Within RPBE//r2SCAN+rVV10, the reaction GaCl3(g) → GaCl2* + Cl* (dissociative adsorption; GaCl2 goes to the In atom and Cl to the N atom) at two top atoms that face each other across a trough (bare In and bare N) on clean InN (10$\bar{1}$0) facet (1.61 nm² slab cell) (remark: r2SCAN+rVV10 missed its lab check on barriers; a carrier lies partly on the slab's underside) is found to have an E$_a$ from the adsorbed state of 2.01 eV, a transition-state energy relative to the separated reactants of -0.12 eV and a barrier for the reverse reaction of 0.09 eV.
Within HSE06, Zr on Ga's site next to interstitial O in beta-Ga2O3 [C2/m] (charge 0, spin 1/2, on the Ga site with 6 O at a mean 2.00 Å, about C1 symmetry, nucleus: Ga with 6 O at 1.86 to 2.18 Å, 3.35 Å from the atom with the most spin) (remark: this charge is never the stable one; the isotropic part lacks core polarization) is found to have a ⁶⁹Ga isotropic hyperfine coupling of -29.7 MHz and a b(⁶⁹Ga) (axial hf term, A∥ = a + 2b) of 0.91 MHz.